| formula | symmetry | theory | average volume per atom [Å3/atom] |
|---|---|---|---|
| Y2Ni7 | R-3m | r²SCAN | 13.8 |